{"compound": "CaMgO2", "space_group": "No. 59", "method": "HSE", "computed smallest valence-to-conduction band separation at the same k-point [eV]": 5.95}
{"compound": "Ga3Te2", "space_group": "No. 194", "method": "r²SCAN+rVV10", "cell volume per atom [Å³ per atom]": 27.6}
{"compound": "Ag2AlBO4", "space_group": "No. 7", "method": "r²SCAN", "calculated density [g/cm^3]": 6.02, "formation energy ΔE_cp relative to the most competing phases [meV/atom]": 76, "cohesive energy (E_coh) [eV per atom]": 5.22}
{"compound": "Co2NiGa4", "space_group": "I4/mmm", "system": "(112) surface", "method": "r²SCAN", "surface energy [J/m^2]": 1.54}
{"compound": "AlIrO3", "space_group": "Pc", "method": "r²SCAN", "remark": "the magnetic order is undecided", "maximum local magnetic moment [Bohr magnetons]": 0.23, "absolute spin polarisation at the Fermi level [%]": 2}
{"compound": "LuAl3C3", "space_group": "No. 148", "method": "HSE", "net magnetic moment μ [μB per atom]": 0.00}
{"compound": "LiV3Rh4Sb3Te", "space_group": "No. 215", "system": "double counting: fixed, bands: pbesol, kelvin: 600", "method": "PBEsol+DMFT at 600 K with a fixed double counting", "magnetic-ion PDOS normalized to the total DOS at the poorer DMFT gap edge (0 when the gap is absent or determined by a wide band) [%]": 0.00}
{"compound": "NbVO5", "space_group": "No. 84", "method": "r²SCAN", "bulk modulus B_0 [GPa]": 48}
{"compound": "Li8Mn3GeO9", "space_group": "P31m", "method": "r²SCAN+U", "net magnetic moment μ [μB per atom]": 0.00}
{"compound": "Cr2GaGe", "space_group": "P4/nmm", "method": "r²SCAN", "cell volume per atom [Å³ per atom]": 15.1}
{"compound": "Ni2PdF6", "space_group": "No. 136", "method": "r²SCAN+U", "ΔH_f [eV per atom]": -2.00}
{"compound": "BiRuF7", "space_group": "No. 58", "system": "NM calculation", "method": "r²SCAN+rVV10", "cell volume per atom [Å³ per atom]": 13.8}
{"compound": "Mn2TiGe", "space_group": "Fm-3m", "method": "r²SCAN+rVV10", "bulk modulus B_0 [GPa]": 100}
{"compound": "ZnHfN", "space_group": "No. 72", "method": "r²SCAN", "net magnetic moment μ [μB per atom]": 0.00}
{"compound": "ordered CdTe0.5Se0.5", "space_group": "No. 115", "method": "r²SCAN+rVV10", "calculated density [g/cm^3]": 5.71, "formation energy ΔE_cp relative to the most competing phases [meV/atom]": 10, "cohesive energy (E_coh) [eV per atom]": 2.58}
{"compound": "K9Co7O16", "space_group": "No. 3", "method": "r²SCAN+U", "net magnetic moment μ [μB per atom]": 0.19}
{"compound": "Zr4V3CrAs4", "space_group": "No. 11", "system": "(30-1) slab", "method": "r²SCAN", "surface energy [J/m^2]": 1.87}
{"compound": "ZrFeAl4", "space_group": "No. 67", "method": "r²SCAN", "net magnetic moment μ [μB per atom]": 0.00}
{"compound": "Cr6SbSe5", "space_group": "No. 189", "method": "r²SCAN+rVV10", "net magnetic moment μ [μB per atom]": 1.92}
{"compound": "YTiF6", "space_group": "No. 2", "method": "r²SCAN+U", "remark": "the magnetic order is undecided", "net magnetic moment μ [μB per atom]": 0.12}
{"compound": "SrZn2MoN4", "space_group": "Ama2", "method": "r²SCAN", "calculated density [g/cm^3]": 5.41, "formation energy ΔE_cp relative to the most competing phases [meV/atom]": 27, "cohesive energy (E_coh) [eV per atom]": 4.28}
{"compound": "MoMn3Al2Ge2", "space_group": "P-4m2", "method": "r²SCAN", "calculated density [g/cm^3]": 6.73, "formation energy ΔE_cp relative to the most competing phases [meV/atom]": 119, "cohesive energy (E_coh) [eV per atom]": 3.92, "DOS at E_F [per eV per atom]": 0.41}
{"compound": "Ni3Pt2Cm4Hf5Ge4As2F10", "space_group": "No. 160", "method": "HSE", "computed bandgap energy [eV]": 0.30}
{"compound": "LiInSnSe4", "space_group": "No. 24", "method": "HSEsol", "cell volume per atom [Å³ per atom]": 25.7}